Calculated properties

Calculations on the Al_{Zr}-H_{i} associate in monoclinic O2Zr (charge -1, spin 1/2, about C1 symmetry, nucleus: Zr with 7 O at 2.05 to 2.30 Å, 5.79 Å from the atom with the most spin) with PBEsol on HSE06 geometries (remark: hardly checked against measurements for such a metal; this charge is never the stable one; the orbital term is left out, and may be large; the isotropic part lacks core polarization) yield an axial ⁹¹Zr hyperfine coupling b (A∥ = a + 2b) of 0.56 MHz.